[r2SCAN] CrTa3 (P4/mmm): real permittivity ε′ at 633 nm = -0.72, imaginary part of the relative permittivity at 633 nm = 19